Calculated properties

r²SCAN+rVV10 predicts that Ca3Al2O6 (R-3, no. 148) has a calculated band gap of 3.88 eV. r²SCAN+rVV10 gives CsGaSe3 (P21/c, no. 14) a density of 4.60 g/cm³, an energy above competing phases of 5 meV/atom and a cohesive energy of 3.32 eV/atom.